Compound  Functional  Mass per unit volume [g/cm³]  Mean distance to the closest neighbouring atom [Å]  Unit cell dimension a [Å]  Average of the 4 shortest interatomic distances from the Hg site [Å]  experiment
metacinnabar (mercury sulfide)  DFT-PBEsol  7.567  2.550  5.889  2.550  density = 7.73 g/cm³ (β (black), powder), a = 5.86 Å (zinc blende)